At the HSE06 on r2SCAN geometries level, an In atom (neighbours O at 2.00, 2.01, 2.03 and 2.09 Å; nearest metal Zn at 3.04 Å; 1.96 Å from the defect) at an O vacancy (charge +2; the missing O was bonded to 2 In and 1 Zn; nearest metals In at 2.0 Å, In at 2.1 Å, Zn at 2.8 Å, Zn at 3.5 Å and Ga at 3.6 Å) in amorphous InGaZnO4 (remark: such values missed their lab check, which had only other elements; a learned potential made the glass; includes a lasting rearrangement of the glass) shows a ¹¹⁵In nuclear quadrupole coupling constant (C_Q) of -345 MHz and a quadrupolar asymmetry of 0.33. According to HSE06 on r2SCAN geometries, an In atom (bonded to 6 O; 3.93 Å from the defect) at an O vacancy holding one H (charge +1; as H on metal; the missing O was bonded to 3 In and 1 Zn; nearest metals Zn at 1.9 Å, In at 2.2 Å, In at 2.3 Å, In at 2.7 Å and Zn at 3.6 Å) in amorphous In-Ga-Zn-O (In:Ga:Zn = 1:1:2) (remark: such values missed their lab check, which had only other elements; a learned potential made the glass; includes a lasting rearrangement of the glass) has a ¹¹⁵In nuclear quadrupole coupling constant (C_Q) of 201 MHz. At the r2SCAN meta-GGA level, an In atom (bonded to 4 O; to 6 O without the defect; 2.49 Å from the defect) at an O vacancy (charge +2; the missing O was bonded to 4 In; nearest metals In at 2.4 Å, In at 2.4 Å, In at 2.5 Å, In at 2.7 Å and Zn at 3.0 Å) in amorphous In-Zn-O with In:Zn = 1:2 (remark: such values missed their lab check, which had only other elements; a learned potential made the glass; the structure isn't a minimum in HSE06) shows a ¹¹⁵In nuclear quadrupole coupling constant (C_Q) of -188 MHz and a quadrupolar asymmetry of 0.13. According to r2SCAN meta-GGA, an In atom (bonded to 5 O; to 6 O without the defect; 2.29 Å from the defect) at an O vacancy holding one H (charge +1; as H on metal; the missing O was bonded to 3 In; nearest metals In at 2.0 Å, In at 2.3 Å, In at 2.5 Å, Zn at 3.6 Å and In at 3.7 Å) in amorphous In-Ga-Zn-O (In:Ga:Zn = 3:1:2) (remark: such values missed their lab check, which had only other elements; a learned potential made the glass) has a ¹¹⁵In nuclear quadrupole coupling constant (C_Q) of 232 MHz and a quadrupolar asymmetry of 0.43.